Simulation summary

With ωB97M-V//ωB97X-D3(BJ), we obtain for the gas-phase bond fission of CHClBrI yielding CHBrI + Cl (remark: not checked against measurements) a bond dissociation energy at 0 K of 3.18 eV. Calculations on the gas-phase reaction Al(CH3CH(CH3)O)(CH3)2 + cyclo[OSiH2OSiH2] → Al(OSiH2OSiH2CH3)(CH3CH(CH3)O)(CH3) (second reactant: a molecular model of a siloxane ring of two Si; surface modeled: silica) with PW6B95-D3(BJ)//ωB97X-D3(BJ) (remark: not checked against measurements; the new group bends back onto the metal, which a surface may not allow) yield a reaction enthalpy at 298 K of -197.1 kJ/mol.